Simulation summary

Fe-Co-Ni compound FeCo2Ni2 (R-3m), (10-11) facet, 4.2 Å thick film; PBEsol; surface formation energy: 2.8 J m-2
Tl2S2Te (Cmc2_1); mTASK; electron effective mass: 0.26 m0